Computed values

Pt2Ni2GeSi3 (P4mm) / DFT (LDA) / density of states within about 0.2 eV of the Fermi energy: 0.275 states/eV per atom
FeGa2Te4 (No. 111) / DFT-r2SCAN (remark: not the ground state) / density of states within about 0.2 eV of the Fermi energy: 0.036 states/eV per atom / spin polarization near the Fermi level: -30.90 % / highest spin moment of any atom: 3.246 μB
ordered Ni2Ge0.5Sn0.5 (No. 187), at 7.5 GPa / DFT-r2SCAN / density of states within about 0.2 eV of the Fermi energy: 0.562 states/eV per atom
ordered HfSi0.5Ge0.5 (No. 47) / DFT (LDA) / density of states within about 0.2 eV of the Fermi energy: 0.443 states/eV per atom / average Fermi velocity: 4.497 10⁵ m/s
Cu2GeO4 (No. 121), on the lattice of Cu2SiO4 / PBEsol+U / density of states within about 0.2 eV of the Fermi energy: 0.534 states/eV per atom
Pt2NiCuAl5 (No. 156) / RPBE / density of states within about 0.2 eV of the Fermi energy: 0.537 states/eV per atom
ordered Ta0.5Nb0.5VN2 (No. 25), +1% biaxial strain in the (001) plane / DFT-PBEsol (remark: doubtful) / density of states within about 0.2 eV of the Fermi energy: 0.115 states/eV per atom
NbMoS2Se2, sheet / MS2 / density of states within about 0.2 eV of the Fermi energy: 0.497 states/eV per atom
LiNbNCl (No. 187) / revPBE / density of states within about 0.2 eV of the Fermi energy: 0.517 states/eV per atom
NiCo5Pd2 (No. 156), -1.5% biaxial strain in the (0001) plane / DFT (LDA) / density of states within about 0.2 eV of the Fermi energy: 0.988 states/eV per atom / spin polarization near the Fermi level: -49.37 % / highest spin moment of any atom: 1.659 μB / strain energy per atom: 8.493 meV atom⁻¹ / mean in-plane normal stress in the tension-positive convention: -8.183 GPa
NdPd2Si2 (I4/mmm) / DFT-r2SCAN / density of states within about 0.2 eV of the Fermi energy: 0.638 states/eV per atom / spin polarization near the Fermi level: 8.33 % / highest spin moment of any atom: 2.784 μB
TaNbRu6 (P4/mmm), -1.5% uniaxial strain along [100] / DFT-r2SCAN / density of states within about 0.2 eV of the Fermi energy: 1.101 states/eV per atom / uniaxial stress (tension positive): -3.150 GPa